| compound | symmetry | case | method | remark | result |
|---|---|---|---|---|---|
| WMoSe4 | - | sheet, +2.25% uniaxial strain along a shortest lattice vector, other dimensions held | PBEsol | - | electron affinity 3.8 eV |
| tetragonal Pd6 Sc1 Ta1 | P4/mmm | - | PET-OMat-S (machine-learned potential) | - | bulk modulus 164 GPa |
| paraelectric lithium tantalate | - | - | r2SCAN | doubtful | mean electron effective mass 0.65 electron masses |
| Pb2ZrHfO6 | Amm2 | - | PBEsol | - | density 9.115 g/cm³; mean distance to the nearest neighbour 2.128 Å; lattice constant a 4.107 Å; lattice constant b 8.217 Å; lattice constant c 8.423 Å; mean distance from the Hf site to its 5 nearest neighbours 2.050 Å |